Computed values

formula, symmetry, case, theory, remark, result, observed
extra N atom at an interstitial site inside free-standing monolayer MoSi₂N₄, -, -, HSE06, the same atoms are lower as another defect; such values missed their lab check, donor level (+1/0) above E_v 0.28 eV; donor level (+1/0) below E_c 2.00 eV; (+1/0) charge transition level relative to the vacuum level -5.51 eV; acceptor level (0/−1) above E_v 1.08 eV; acceptor level (0/−1) below E_c 1.20 eV; (0/-1) charge transition level relative to the vacuum level -4.71 eV, -
4H-SiC, -, "beryllium-on-carbon substitution, Wyckoff 2a site, 4-fold coordinated by Si, mean neighbour distance 1.89 Å", DD-RSH-CAM, -, acceptor level (0/−1) above E_v 1.81 eV; acceptor level (0/−1) below E_c 1.53 eV; double acceptor level (−1/−2) above E_v 2.35 eV; double acceptor level (−1/−2) below E_c 0.98 eV, "SiC (6H, P63mc): defect level above the valence band 320 meV (for Be, 280 to 420 K, acceptor, photoluminescence), defect level above the valence band 0.6 eV (for Be, acceptor, second of two levels, p-type, Hall effect); SiC (phase not stated): defect level above the valence band 0.6 eV (for Be, acceptor, second of two levels, simplified model analysis, Hall measurements)"
2H-WSe2, P63/mmc, interstitial Ni, r²SCAN+rVV10 with HSE06 band edges, a lower state may be missing; less sure for a partly filled d or f shell, donor level (+1/0) above E_v 0.17 eV; donor level (+1/0) below E_c 1.33 eV, -
α-Si₃N₄, P31c, tantalum interstitial, HSE06, "a lower state may be missing; spin-orbit coupling matters here, and is left out; less sure for a partly filled d or f shell; the carriers may be the host's own; a charge may not be stable; the host's gap may be too narrow; this method missed its lab check", triple acceptor level (−2/−3) above E_v 5.60 eV; triple acceptor level (−2/−3) below E_c 0.53 eV, -
tetragonal PbTiO3, P4mm, Ta on Pb's site, r²SCAN with HSE06 band edges + a polaron self-interaction correction, "spin-orbit coupling matters here, and is left out; less sure for a partly filled d or f shell; the host's gap is unsure", triple donor level (+3/+2) above E_v 2.58 eV; triple donor level (+3/+2) below E_c 0.48 eV, -
cubic diamond (C), -, "nickel substitutional, spin-polarized, total moment 3 μB at charge state -1 and 2 μB at charge state -2", HISS, this method missed its lab check, double acceptor level (−1/−2) above E_v 5.03 eV; double acceptor level (−1/−2) below E_c 0.99 eV, -
2H-MoSe₂, -, arsenic-on-molybdenum substitution, r²SCAN+rVV10 with HSE06 band edges, not converged with the cell's size; a charge may not be stable; this method missed its lab check, donor level (+1/0) above E_v 0.09 eV; donor level (+1/0) below E_c 1.31 eV, -
titanium adatom on free-standing single-layer phosphorene, -, -, rev-vdW-DF2, the same atoms are lower as another defect; such values missed their lab check, donor level (+1/0) above E_v 0.00 eV; donor level (+1/0) below E_c 0.78 eV; (+1/0) charge transition level relative to the vacuum level -5.16 eV, -
ZB InP, -, "gallium-on-phosphorus substitution, spin-polarized, total moment 2 μB at charge state 0 and 1 μB at charge state -1", HSE06, the spin is unsure, acceptor level (0/−1) above E_v 0.80 eV; acceptor level (0/−1) below E_c 0.55 eV, -
ZnTe, F-43m, tungsten-on-zinc substitution, r²SCAN+rVV10 with HSE06 band edges, "spin-orbit coupling matters here, and is left out; less sure for a partly filled d or f shell", double donor level (+2/+1) above E_v 0.63 eV; double donor level (+2/+1) below E_c 1.69 eV; donor level (+1/0) above E_v 1.27 eV; donor level (+1/0) below E_c 1.05 eV; acceptor level (0/−1) above E_v 1.86 eV; acceptor level (0/−1) below E_c 0.46 eV, -
zinc-blende Ge₀.₅Si₀.₅, -, strontium-on-germanium substitution, G0W0 from r²SCAN + r²SCAN relaxation energies, not converged with the cell's size; not checked against measurements, acceptor level (0/−1) above E_v 0.56 eV, -
HfO2, Pca21, "vacancy of Hf next to a vacancy of O, in its lowest form at each charge", HSE06, not checked against measurements, triple acceptor level (−2/−3) above E_v 5.14 eV; pressure coefficient of ε(-2/-3) − E_V 6 meV/GPa; pressure derivative of the (-2/-3) level depth below the conduction-band minimum 3 meV/GPa, -
rutile SnO₂, -, "silicon-on-tin substitution, most favourable atomic arrangement for each defect charge", DD-r²SCAN, not checked against measurements, donor level (+1/0) above E_v 1.09 eV; pressure coefficient of ε(+1/0) − E_V -15 meV/GPa; pressure derivative of the (+1/0) level depth below the conduction-band minimum 69 meV/GPa, -
bixbyite In₂O₃, -, sulfur-on-oxygen substitution, DD-RSH-CAM, the host's gap may be too wide, transition level (+4/+2) above E_v 1.99 eV; transition level (+4/+2) below E_c 1.69 eV; transition level (+2/0) above E_v 2.38 eV; transition level (+2/0) below E_c 1.30 eV, -
α-Al₂O₃, R-3c, "rhodium-on-aluminum substitution, spin-polarized, total moment 0 μB at charge state 0 and 1 μB at charge state -1", r²SCAN, this method missed its lab check, acceptor level (0/−1) above E_v 4.66 eV; acceptor level (0/−1) below E_c 2.50 eV, -
an adatom of C on free-standing monolayer 2H-MoS2, -, -, r²SCAN+rVV10 + SOC, the same atoms are lower as another defect; such values missed their lab check, double donor level (+2/+1) above E_v -0.35 eV; double donor level (+2/+1) below E_c 2.08 eV; (+2/+1) charge transition level relative to the vacuum level -6.47 eV; donor level (+1/0) above E_v 0.54 eV; donor level (+1/0) below E_c 1.19 eV; (+1/0) charge transition level relative to the vacuum level -5.58 eV, -
h-BN, P63/mmc, interstitial F, HSE06, a lower state may be missing; the host's gap may be too narrow; this method missed its lab check, acceptor level (0/−1) above E_v 0.86 eV; acceptor level (0/−1) below E_c 4.65 eV, -
cubic BAs, -, carbon interstitial, DD-RSH-CAM, a lower state may be missing; a charge may not be stable; this method missed its lab check, donor level (+1/0) above E_v 0.78 eV; donor level (+1/0) below E_c 1.02 eV; acceptor level (0/−1) above E_v 1.01 eV; acceptor level (0/−1) below E_c 0.78 eV, -
Co atom inserted into amorphous SiOCN containing 11% H, -, "lowest-energy site per supercell, averaged over supercells", HSE06 on r²SCAN geometries, not checked against measurements; the glass is a bond-switching model; this method may prefer other sites, acceptor level (0/−1) above E_v 3.90 eV, -
ordered Hf₀.₅Zr₀.₅O₂, Cmmm, "sulfur-on-oxygen substitution, site 4j, neighbors 2 × Hf + 1 × Zr, mean distance 2.10 Å", r²SCAN with HSE06 band edges, an unsure finite-size correction; the host's gap may be too narrow, transition level (+6/+4) above E_v 1.73 eV; transition level (+6/+4) below E_c 3.57 eV, -
Sb substitutional at the Mo site of freestanding single-layer 2H-MoTe₂, -, -, r²SCAN+rVV10, such values missed their lab check, double donor level (+2/+1) above E_v -0.54 eV; double donor level (+2/+1) below E_c 1.71 eV; (+2/+1) charge transition level relative to the vacuum level -5.61 eV; donor level (+1/0) above E_v 0.04 eV; donor level (+1/0) below E_c 1.13 eV; (+1/0) charge transition level relative to the vacuum level -5.03 eV, -
cubic Y₂O₃, Ia-3, phosphorus-on-oxygen substitution, G0W0 from r²SCAN + r²SCAN relaxation energies, the host's gap may be too narrow; not converged with the cell's size; not checked against measurements, transition level (+1/−1) above E_v 3.74 eV, -
anatase TiO₂, -, "chromium-on-titanium substitution, most favourable atomic arrangement for each defect charge", HSE06, not checked against measurements, donor level (+1/0) above E_v 1.24 eV; pressure coefficient of ε(+1/0) − E_V -8 meV/GPa; pressure derivative of the (+1/0) level depth below the conduction-band minimum 6 meV/GPa, -
tetragonal BaTiO3, P4mm, interstitial H, HSE06 + a hydrogenic model with r²SCAN's band mass, the perfect host is probably unstable at 0 K; a lower state may be missing; the host's gap is unsure, donor level (+1/0) above E_v 3.37 eV; donor level (+1/0) below E_c 0.00 eV, -
alpha-AlF3, R-3c, interstitial Si, G0W0 from r²SCAN + r²SCAN relaxation energies, a lower state may be missing; an unsure finite-size correction; the host's gap may be too narrow; not converged with the cell's size; not checked against measurements, transition level (+2/0) above E_v 8.06 eV, -
wurtzite GaN, -, zinc-on-gallium substitution, r²SCAN with HSE06 band edges + a polaron self-interaction correction, may be too deep; the host's gap may be too narrow; this method missed its lab check, acceptor level (0/−1) above E_v 0.57 eV; acceptor level (0/−1) below E_c 2.65 eV, "GaN (P63mc): defect level above the valence band 0.4 eV (for Zn, acceptor, Zn on Ga site); GaN (wurtzite, P63mc): defect level above the valence band 0.34 eV (for Zn, acceptor, Ga site)"
S on Se's site in free-standing monolayer PdSe2 (pentagonal), -, -, dielectric-dependent range-separated hybrid r²SCAN, such values missed their lab check, acceptor level (0/−1) above E_v 2.94 eV; acceptor level (0/−1) below E_c -0.14 eV; (0/-1) charge transition level relative to the vacuum level -3.36 eV, -
Si-I, -, "iron substitutional, most favourable atomic arrangement for each defect charge", r²SCAN, the spin is unsure, acceptor level (0/−1) above E_v 0.35 eV; pressure coefficient of ε(0/-1) − E_V 6 meV/GPa; pressure derivative of the (0/-1) level depth below the conduction-band minimum -23 meV/GPa, -
2H-WS₂, P6₃/mmc, antimony-on-tungsten substitution, r²SCAN+rVV10 with HSE06 band edges, a charge may not be stable; this method missed its lab check, double acceptor level (−1/−2) above E_v 1.48 eV; double acceptor level (−1/−2) below E_c 0.10 eV, -
rhombohedral YOF, R-3m, interstitial As, DD-RSH-CAM, a lower state may be missing; the guest may have taken a host atom's site; an unsure finite-size correction; the host's gap may be too wide; this method missed its lab check, transition level (+5/+3) above E_v 2.77 eV; transition level (+5/+3) below E_c 5.75 eV, -
1T-HfS2, P-3m1, Ge on S's site, DD-RSH-CAM, not converged with the cell's size, transition level (+4/0) above E_v 1.37 eV; transition level (+4/0) below E_c 0.67 eV, -
interstitial O in amorphous In-Ga-Zn oxide (In:Ga:Zn = 3:1:1), -, "at a site where it rests at charge 0 as a peroxide ion, with O bonded to Ga at 1.95 Å, Zn at 2.14 Å, In at 2.30 Å, and O bonded to Zn at 2.09 Å, In at 2.26 Å, In at 2.43 Å", r²SCAN, "a learned potential made the glass; not checked against measurements, and a related check on crystals missed; one site in one model; includes a lasting rearrangement of the glass", transition level (0/−2) above E_v 0.54 eV, -